DFT results

compound & symmetry & theory & remark & energy of mixing ΔE$_{mix}$ (reference states: Rb$_3$TeF and K$_3$TeF, both in space group Pm$\bar{3}$m) [meV/atom] \\
\hline
Rb$_2$KTeF & P4/mmm & AM05 & doubtful: it includes the strain energy of another functional's geometry & 7.249 \\
K5RbTe2F2 & I4/mmm & AM05 & doubtful: it includes the strain energy of another functional's geometry & 3.943 \\
Rb$_3$K$_3$Te$_2$F$_2$ & Fmmm & r2SCAN0 & doubtful: it includes the strain energy of another functional's geometry & 8.949 \\